First-principles data

| crystal | case | method | remark | result |
|---|---|---|---|---|
| O₂* → 2 O* on O-precovered Rh(211) (7.5 O/nm²) | simulation cell of 1.07 nm² in the surface plane | harmonic transition-state theory on r²SCAN+rVV10//rev-vdW-DF2 | the same calculation in rev-vdW-DF2 missed its lab check on clean surfaces' barriers; an adsorbed state may be short-lived; the layer rearranges into a higher form than its reference, and a lower one may exist; no saddle, as the path falls straight to the products; the slab's lower magnetic state isn't used | 200 °C forward rate constant, log10(k/s⁻¹) 12.8; 300 °C forward rate constant, log10(k/s⁻¹) 12.8; 400 °C forward rate constant, log10(k/s⁻¹) 12.7 |
| reaction Ir(C2H4)2(acac)* → Ir(C2H4)(acac)* + C2H4* on Ir(111) precovered with 6.2 CH3 per nm² | 1.61 nm² cell, acac: acetylacetonate | harmonic transition-state theory on optB88-vdW//rev-vdW-DF2 | the same calculation in rev-vdW-DF2 missed its lab check on clean surfaces' barriers; a lower path may have been missed; no saddle was found on the path; may be too fast, as any rise to the separated fragments isn't counted | 200 °C forward rate constant, log10(k/s⁻¹) -7.1; 300 °C forward rate constant, log10(k/s⁻¹) -3.5; 400 °C forward rate constant, log10(k/s⁻¹) -1.0; log10 of the reactive sticking coefficient at 300 °C, neglecting site blocking by the layer -13.7 |
| Ru(acac)2(CO)₂* → Ru(acac)2(CO)* + CO* step on ruthenium (0001) bearing 12.6 adsorbed Si atoms per nm² | 1.59 nm² cell, acac: acetylacetonate | harmonic transition-state theory on optB88-vdW//rev-vdW-DF2 | the same calculation in rev-vdW-DF2 missed its lab check on clean surfaces' barriers; the surface itself rearranges; an adsorbed state may be short-lived; the layer has a lower arrangement that the search missed; the search may have missed a lower arrangement of the layer; DFT didn't follow the whole path; may be too fast, as any rise to the separated fragments isn't counted | 200 °C forward rate constant, log10(k/s⁻¹) 0.2; 300 °C forward rate constant, log10(k/s⁻¹) 2.3; 400 °C forward rate constant, log10(k/s⁻¹) 3.7 |
| Al(CH₃)F₂(a) → AlF₂(a) + CH₃(a) on the molybdenum (110) surface | - | harmonic transition-state theory on r²SCAN+rVV10//rev-vdW-DF2 | the same calculation in rev-vdW-DF2 missed its lab check on barriers; no saddle, as the path falls straight to the products | 200 °C forward rate constant, log10(k/s⁻¹) 10.2; 300 °C forward rate constant, log10(k/s⁻¹) 10.4; 400 °C forward rate constant, log10(k/s⁻¹) 10.6; common logarithm of the rate constant of the back reaction in s⁻¹ per site, at 300 °C and unit coverages 7.9 |